formula  system  functional  remark  molecular adsorption energy (negative if bound) [eV]
a-HfO2 with an OH site density of 6.7 sites/nm²  tetrakis(dimethylamido)hafnium adsorbed on a full inhibitor layer of benzoic acid (bound by PhCOOH + OH* → C7H5O2* + H2O; 5.0 per nm²), 1.19 nm² cell  rev-vdW-DF2//r2SCAN+rVV10  not checked against measurements; one patch of a glass that a learned potential made  -0.65
bare TiN(100)  tricarbonyl(trimethylenemethane)ruthenium adsorbed on a full inhibitor layer of 2,2,6,6-tetramethyl-3,5-heptanedione (enol) (bound by Hthd → C11H19O2* + ½ H2; 1.7 per nm²), less one molecule per cell,, 1.78 nm² cell  rev-vdW-DF2//r2SCAN+rVV10  not checked against measurements; its electronic state is in doubt  -0.98
amorphous SiO2 with 4.1 OH per nm²  H2O adsorbed on a full inhibitor layer of octylphosphonic acid (bound by OctPO3H2 + OH* → PC8H18O3* + H2O; 4.1 per nm²), 1.45 nm² cell  ωB97M-V//r2SCAN+rVV10  r2SCAN+rVV10 missed its lab check on layers' densities and losses; one patch of a glass that a learned potential made; the reference surface relaxed to a lower form; the slab has a lower form  -0.87
clean (0001) facet of Ru  bis(cyclopentadienyl)dimethylhafnium adsorbed on a full inhibitor layer of acetic acid (bound by AcOH → C2H3O2* + ½ H2; 7.6 per nm²), less one molecule per cell,, 1.57 nm² cell  rev-vdW-DF2//r2SCAN+rVV10  not checked against measurements  -0.42
bare W(110)  tetrakis(dimethylamido)hafnium adsorbed on a full inhibitor layer of aniline (bound by aniline → C6H6N* + ½ H2; 2.7 per nm²), less one molecule per cell,, 1.48 nm² cell  optB88-vdW//r2SCAN+rVV10  not checked against measurements  -1.17
clean (111) facet of Cu  bis(ethylcyclopentadienyl)ruthenium adsorbed on a full inhibitor layer of imidazole (bound by imidazole → C3H3N2* + ½ H2; 6.1 per nm²), less one molecule per cell,, 1.48 nm² cell  optB88-vdW//r2SCAN+rVV10  not checked against measurements  -0.87